| formula | symmetry | functional | remark | result |
|---|---|---|---|---|
| ZrRuBr6 | #157 | rVV10 | - | me* 1.66 mₑ |
| MnCo3 | #166 | SevenNet-l3i5 (machine-learned potential) | - | formation energy 0.10 eV atom⁻¹ |
| MgHg2Pb2S5 | Imm2 | LDA+U | - | average volume per atom 27.4 Å^3/atom |
| CaAu4ZnIn | #119 | HISS | - | calculated E_gap 0.00 eV |
| Ti3S4Te2 | #164 | r2SCAN+rVV10 | without LO-TO splitting | highest phonon wavenumber at q = 0 (without LO–TO splitting) 375 1/cm |
| Ge2In2S5 | #164 | DFT (LDA) | - | average volume per atom 20.2 Å^3/atom |
| Hg3NBr3 | #6 | DFT (r2SCAN) | - | formation energy -0.14 eV atom⁻¹ |
| Ti4Fe | #87 | EAM (force field) | - | average volume per atom 16.2 Å^3/atom |